First-principles data

With r²SCAN+rVV10//rev-vdW-DF2, we obtain for splitting of Mo(PF2)2(PF3)* into co-products Mo(PF2)(PF3)* and PF2* on the (110) face of molybdenum (remark: the same calculation in rev-vdW-DF2 missed its lab check; a ligand is bound by another atom than usual; further bonds break past the saddle) an E_a from the adsorbed reactant of 0.68 eV.
With r²SCAN+rVV10//rev-vdW-DF2, we obtain for the decomposition of SiH2Br* into SiHBr* and H* over Si/Ti-terminated TiSi2(131) in the C54 phase (lattice constants ordered a < b < c) (remark: the same calculation in rev-vdW-DF2 missed its lab check; the barrier may be too low, as DFT didn't follow the whole path) an E_a from the adsorbed reactant of 0.35 eV.
Calculations on the reaction CH2CH(C)C(CCH)CHC* → CH2CHC(CCH)CHC* + C* on Ru(10-15) with r²SCAN+rVV10//rev-vdW-DF2 (remark: the same calculation in rev-vdW-DF2 missed its lab check) yield an E_a from the adsorbed reactant of 0.65 eV.
With rev-vdW-DF2, we obtain for the reaction Ir(CH2CHCCH2)(Cp)* → Ir(Cp)* + CH2CHCCH2* on Ir(111) (remark: this method missed its lab check) an E_a from the adsorbed reactant of 0.11 eV.
With r²SCAN+rVV10//rev-vdW-DF2, we obtain for the reaction Rh(CH2CHCH2)* → Rh(CH2CHCH)* + H* on Rh(111) (remark: the same calculation in rev-vdW-DF2 missed its lab check; the slab's lower magnetic state isn't used) an E_a from the adsorbed reactant of 0.49 eV.
Calculations on CH3CH* → CH3C* + H* on the Si-terminated (10-11) surface of hexagonal MoSi2 with optB88-vdW//rev-vdW-DF2 (remark: the same calculation in rev-vdW-DF2 missed its lab check) yield an E_a from the adsorbed reactant of 0.86 eV.
Calculations on the reaction Ni(CH3CH(CH2)NC(CH3)NCH(CH3)CH3)(iPr-amd)* → Ni(iPr-amd)* + CH3CH(CH2)NC(CH3)NCH(CH3)CH3* on Al/Ni-terminated NiAl(110) (iPr-amd: N,N'-diisopropylacetamidinate) with optB88-vdW//rev-vdW-DF2 (remark: the same calculation in rev-vdW-DF2 missed its lab check) yield an E_a from the adsorbed reactant of 0.29 eV.